r2SCAN+rVV10 gives Cs2CeI2Br4 (space group I4/mmm) an effective mass of holes in the a–b plane of 1.9 m₀ and a hole effective mass along [001] of 0.86 m₀.
r2SCAN gives PdAl2 (space group Fm-3m) a lightness (L*) of 94, a colour parameter a* of -10, a yellowness (b*) of 35 and a CIE 1976 a,b chroma of 37.
r2SCAN gives La2Au4Zn3Sn (space group P-4m2) a lightness (L*) of 83, a colour parameter a* of 1, a yellowness (b*) of 13 and a CIE 1976 a,b chroma of 13.
r2SCAN gives CaLa3Ni14 (space group R3m) a lanthanum 5d occupation number per atom of 2.6, an occupied La 5d band center relative to the Fermi level of -2.82 eV, a lanthanum 4f occupation number per atom of 0.3, an occupied La 4f band center relative to the Fermi level of -1.84 eV, a nickel 3d occupation number per atom of 8.9 and an occupied Ni 3d band center relative to the Fermi level of -1.85 eV.